DFT results

[GGA-PBEsol] Ra2LaBiO6 [C2/m]: electron effective mass = 0.44 electron masses
[r²SCAN] tetragonal MgZn4Te5 [I-4m2, No. 119]: electron effective mass = 0.13 electron masses
[LDA] monoclinic CaAgInSe3 [Cm, No. 8] (remark: doubtful: the gap is so narrow that the bands may be inverted): electron effective mass = 0.11 electron masses
[MGGAC] MgCdZn2TeSe3 [Cm]: electron effective mass = 0.19 electron masses